Simulation summary

In5GaAsPSb4 (Cm) by PBEsol => vL (polycrystal) 3.802 km s⁻¹, transverse sound velocity vt of the polycrystalline aggregate 2.072 km s⁻¹, Debye temperature derived from elastic moduli 219.5 K
MoNbV4 (F-43m, #216) by PET-OMat-S (machine-learned potential) => vL (polycrystal) 6.247 km s⁻¹, transverse sound velocity vt of the polycrystalline aggregate 3.061 km s⁻¹, Debye temperature derived from elastic moduli 416.5 K